bare Si(001) slab with the (2×1) reconstruction, band of the antisymmetric deformation of GeH3 bonded to Si (2 modes per cell) at the reacting site after the step GeH4(g) → GeH3* + H* (at the two atoms of one dimer (bare Si and bare Sn)), computational cell 2.4 nm² in area by r2SCAN+rVV10 (remark: not checked against measurements; the product may have lower forms) => absolute IR intensity A per cell (E-field perpendicular to the surface) 2.4 km/mol